At the revPBE+SOC level, Ge<sub>Sn</sub><sup>0</sup> (site 2 of 2) in ordered Sn<sub>0.75</sub>Ge<sub>0.25</sub>O<sub>2</sub> (P2/m, no. 10) (vs. pure elements, 24 atoms/cell) (remark: doubtful: it includes the strain energy of another functional's geometry) shows a defect formation energy of 0.0 eV.
At the DFT-PBEsol level, SnC2SiO8 (Imm2) shows a transverse speed of sound in a polycrystal of 3.152 km/s and an elastic Debye temperature of 466.6 K.